First-principles data

Ga in place of one Si atom in the top plane of the Si/Ti-terminated TiSi(210) surface, axes b < c < a; rev-vdW-DF2; Ga z-coordinate relative to the top atoms of the clean slab (positive towards vacuum): 0.12 Å; Ga displacement from the ideal lattice site: 0.13 Å; Ga–Si nearest-neighbour distance: 2.44 Å; Ga–Ti nearest-neighbour distance: 2.59 Å; Bader charge on Ga: -0.83 e; greatest distance moved by a host atom: 0.06 Å